1. Fe₂BaSe₄ in No. 87: PBEsol+SOC (remark: not the ground state) net magnetization 0.74 Bohr magnetons per atom
2. AuCa₂O₂Cl in No. 166: DFT-PBEsol mean atomic volume 18.5 Å³ per atom
3. MgNi2Sb in Immm: hybrid DFT (HSE06) theoretical energy band gap 0.00 eV
4. BeZn2STeSe in C2: hybrid DFT (HSE06) (remark: doubtful: it includes the strain energy of another functional's geometry) alloy formation enthalpy from the Imm2 parent compounds BeZn₂SSe₂ and BeZn₂STe₂ 8.991 meV atom⁻¹